Task: estimate the r2SCAN+rVV10//rev-vdW-DF2 result for Al2Br6 as a crystalline solid (molecular crystal, SG P21/c, 2 f.u./primitive cell) (remark: the same calculation in rev-vdW-DF2 missed its lab check on differences between like compounds; melting and decomposition are ignored; a very soft mode may overstate the entropy and pressure).
Answer: log10 of the 25 °C saturation vapor pressure in Pa 0.3, log10 of the 50 °C saturation vapor pressure in Pa 1.5, log10 of the 100 °C saturation vapor pressure in Pa 3.3, log10 of the 150 °C saturation vapor pressure in Pa 4.7 and temperature for a sublimation pressure of 1 Torr 339 K

Q: What does r2SCAN-D4//rev-vdW-DF2 give for solid C12H28GeO4 (SMILES CC(C)[O][Ge]([O]C(C)C)([O]C(C)C)[O]C(C)C) (molecular crystal, SG I41/a, 2 f.u./primitive cell) (remark: the same calculation in rev-vdW-DF2 missed its lab check on differences between like compounds; melting and decomposition are ignored)?
A: The log10 of the 0 °C saturation vapor pressure in Pa is 1.4, the log10 of the 25 °C saturation vapor pressure in Pa is 2.9, the log10 of the 50 °C saturation vapor pressure in Pa is 4.1, the log10 of the 100 °C saturation vapor pressure in Pa is 6.0 and the temperature for a sublimation pressure of 1 Torr is 285 K.

Task: estimate the r2SCAN-D4//rev-vdW-DF2 result for Ru(C5H5)(CO)2Cl as a crystalline solid (molecular crystal, SG P21/c, 4 f.u./primitive cell) (remark: the same calculation in rev-vdW-DF2 missed its lab check on differences between like compounds; melting and decomposition are ignored; this method overstates metal-organics' vapor pressures, on average over tenfold).
Answer: log10 of the 25 °C saturation vapor pressure in Pa -0.4, log10 of the 50 °C saturation vapor pressure in Pa 0.9, log10 of the 100 °C saturation vapor pressure in Pa 2.8, log10 of the 150 °C saturation vapor pressure in Pa 4.3 and temperature for a sublimation pressure of 1 Torr 354 K

Q: What does rev-vdW-DF2 give for WF6 as a crystalline solid (crystal of discrete molecules packed in Pnma, primitive cell of 4 f.u.) (remark: this method missed its lab check on differences between like compounds; melting and decomposition are ignored; the volume may be wrong, to judge by measurements; this functional's sublimation energies depend on the pseudopotentials)?
A: The log10 of the -150 °C saturation vapor pressure in Pa is -1.4, the log10 of the -100 °C saturation vapor pressure in Pa is 2.9, the log10 of the -50 °C saturation vapor pressure in Pa is 5.2, the log10 of the 25 °C saturation vapor pressure in Pa is 7.2 and the temperature for a sublimation pressure of 1 Torr is 161 K.

Task: estimate the PBE0-D4//rev-vdW-DF2 result for solid Ti(C5H5)(NMe2)2Cl (molecular crystal, SG P21/c, 4 f.u./primitive cell) (remark: the same calculation in rev-vdW-DF2 missed its lab check on differences between like compounds; melting and decomposition are ignored; this method overstates metal-organics' vapor pressures, on average over tenfold).
Answer: log10 of the 25 °C saturation vapor pressure in Pa 1.7, log10 of the 75 °C saturation vapor pressure in Pa 3.7, log10 of the 125 °C saturation vapor pressure in Pa 5.2 and temperature for a sublimation pressure of 1 Torr 308 K

Q: What does rev-vdW-DF2 give for solid Al2(C4H7O3)2(Me)4 (C4H7O3 has SMILES COC(=O)C(C)[O-]) (hypothetical P21/c molecular crystal with 2 formula units in the primitive cell, packing taken from the Ga analog) (remark: this method missed its lab check on differences between like compounds; melting and decomposition are ignored; this method overstates metal-organics' vapor pressures, on average over tenfold; this functional's sublimation energies depend on the pseudopotentials)?
A: The log10 of the 25 °C saturation vapor pressure in Pa is -5.3, the log10 of the 100 °C saturation vapor pressure in Pa is -0.3, the log10 of the 150 °C saturation vapor pressure in Pa is 2.0, the log10 of the 200 °C saturation vapor pressure in Pa is 3.8 and the temperature for a sublimation pressure of 1 Torr is 427 K.

Task: estimate the PBE0-D4//rev-vdW-DF2 result for solid Hf2(NMe2)8 (molecular crystal, SG C2/c, 2 f.u./primitive cell) (remark: the same calculation in rev-vdW-DF2 missed its lab check on differences between like compounds; melting and decomposition are ignored; this method overstates metal-organics' vapor pressures, on average over tenfold; a very soft mode may overstate the entropy and pressure).
Answer: log10 of the -50 °C saturation vapor pressure in Pa 2.5, log10 of the 0 °C saturation vapor pressure in Pa 5.8, log10 of the 25 °C saturation vapor pressure in Pa 7.0, log10 of the 50 °C saturation vapor pressure in Pa 8.1 and temperature for a sublimation pressure of 1 Torr 218 K

Task: estimate the r2SCAN-D4//rev-vdW-DF2 result for solid Ge3NH9 (SMILES [GeH3][N]([GeH3])[GeH3]) (molecular crystal, space group P-1, 2 formula units per primitive cell, hypothetical packing copied from the Si analogue) (remark: the same calculation in rev-vdW-DF2 missed its lab check on differences between like compounds; melting and decomposition are ignored).
Answer: log10 of the -125 °C saturation vapor pressure in Pa -2.3, log10 of the -75 °C saturation vapor pressure in Pa 2.0, log10 of the -25 °C saturation vapor pressure in Pa 4.6, log10 of the 25 °C saturation vapor pressure in Pa 6.3 and temperature for a sublimation pressure of 1 Torr 200 K

Task: estimate the r2SCAN-D4//rev-vdW-DF2 result for solid Rh(hfac)(C2H4)2 (molecular crystal, space group Pnma, 4 formula units per primitive cell) (remark: the same calculation in rev-vdW-DF2 missed its lab check on differences between like compounds; melting and decomposition are ignored; this method overstates metal-organics' vapor pressures, on average over tenfold).
Answer: log10 of the -25 °C saturation vapor pressure in Pa -1.4, log10 of the 25 °C saturation vapor pressure in Pa 1.6, log10 of the 75 °C saturation vapor pressure in Pa 3.8 and temperature for a sublimation pressure of 1 Torr 309 K

Q: What does r2SCAN+rVV10//rev-vdW-DF2 give for solid Zn(C14H28N3OS)2 (C14H28N3OS has SMILES CC(C)N(C(=O)N=C([S-])N(C(C)C)C(C)C)C(C)C) (molecular solid, space group P21, 2 formula units in the primitive cell) (remark: the same calculation in rev-vdW-DF2 missed its lab check on differences between like compounds; melting and decomposition are ignored; a very soft mode may overstate the entropy and pressure)?
A: The log10 of the 25 °C saturation vapor pressure in Pa is -11.9, the log10 of the 200 °C saturation vapor pressure in Pa is 0.0, the log10 of the 250 °C saturation vapor pressure in Pa is 1.9, the log10 of the 300 °C saturation vapor pressure in Pa is 3.4 and the temperature for a sublimation pressure of 1 Torr is 531 K.

Task: estimate the r2SCAN-D4//rev-vdW-DF2 result for WOCl4 as a crystalline solid (chain structure, space group I4, 1 formula unit per primitive cell) (remark: the same calculation in rev-vdW-DF2 missed its lab check on differences between like compounds; melting and decomposition are ignored).
Answer: log10 of the 25 °C saturation vapor pressure in Pa -0.8, log10 of the 75 °C saturation vapor pressure in Pa 1.6, log10 of the 125 °C saturation vapor pressure in Pa 3.3, log10 of the 175 °C saturation vapor pressure in Pa 4.6 and temperature for a sublimation pressure of 1 Torr 363 K

Q: What does PBE0-D4//rev-vdW-DF2 give for solid Al2(C7H10F6NO2)2(Me)4 (C7H10F6NO2 has SMILES COCCNCC([O-])(C(F)(F)F)C(F)(F)F) (hypothetical P21/c molecular crystal with 2 formula units in the primitive cell, packing taken from the In analog) (remark: the same calculation in rev-vdW-DF2 missed its lab check on differences between like compounds; melting and decomposition are ignored; this method overstates metal-organics' vapor pressures, on average over tenfold)?
A: The log10 of the 0 °C saturation vapor pressure in Pa is 2.6, the log10 of the 25 °C saturation vapor pressure in Pa is 3.9, the log10 of the 50 °C saturation vapor pressure in Pa is 5.0, the log10 of the 100 °C saturation vapor pressure in Pa is 6.8 and the temperature for a sublimation pressure of 1 Torr is 266 K.